TaYC2 (Pmmn, no. 59) | DFT-r2SCAN | mean atomic volume: 14.8 Å^3/atom
CdZn4Cl10 (P42/n) | r2SCAN+rVV10 | net spin moment: 0.00 μ_B/atom
ThIrTe (P4/nmm) | r2SCAN+rVV10 | ρ: 11.88 g/cm3 | energy relative to the most stable decomposition products: 145 meV atom⁻¹ | energy of cohesion: 6.48 eV per atom | electronic density of states at the Fermi level N(EF): 0.42 per eV per atom
ErBiGeO5 (Pbca), neutral O vacancy, O-rich | DFT-r2SCAN | formation energy E_f: 3.92 eV
cubic boron arsenide (110) (F-43m, no. 216) | HSE06, with the vacuum from r2SCAN+rVV10 | ionization energy (HSE06): 5.40 eV | E_vac − E_CBM (HSE06, most stable face): 3.60 eV
CdCu2 Laves phase (P63/mmc, no. 194) | DFT-r2SCAN | net spin moment: 0.00 μ_B/atom
PtBa2 (0001) (P-3m1, no. 164) | DFT-PBE | work function φ: 2.40 eV
diamond (111) terminated with 2/3 F and 1/3 H under −2.5% strain | LDA | ΔE_graft: 0.641 eV per site | surface ionization potential: 6.60 eV | χ: 2.46 eV